Computed values

compound	system	method	remark	O 1s XPS binding energy referred to the vacuum level of the surface before adsorption and calibrated to a single measured peak [eV]	O 1s binding energy shift relative to the substrate peak [eV]	ΔBE_initial(O 1s) vs. substrate peak [eV]	O 1s XPS shift due to final-state effects, measured from the substrate's own peak [eV]
dehydrated amorphous SiO2 surface exposing strained silicon atoms and bearing 1.4 free OH groups per square nanometer	O atom (in C6H15O3Si; bonded to C and Si; accepting an H bond from O) of reacted Si(OEt)4 (split into C6H15O3Si (on O) and C2H5O (on Si)), coverage 0.69 per nm²	r²SCAN ΔSCF on r²SCAN+rVV10 geometries	its lab check passed, but had no case like this; one small patch, and a learned potential made the glass; the surface is metastable, as it has a lower form; other products may be lower	538.18	0.01	0.16	-0.15